Simulation summary

Formula; System; Theory; Remark; ⁷¹Ga quadrupolar coupling constant C_Q [MHz]; Asymmetry parameter of the nuclear quadrupole interaction
a-InGaZnO4 at a low density of 5.24 g/cm³; "Ga atom (neighbours O at 1.83, 1.89 and 1.90 Å; H at 1.61 Å; nearest metal Zn at 3.01 Å; 1.61 Å from the defect) at an O vacancy holding two H (charge 0; as two H on metals; the missing O was bonded to 1 In, 1 Ga and 1 Zn; nearest metals Ga at 1.7 Å, Zn at 1.8 Å, In at 2.7 Å, Zn at 2.8 Å and In at 3.5 Å)"; LAK on r2SCAN geometries; "such values missed their lab check; a learned potential made the glass"; 15.1; 0.17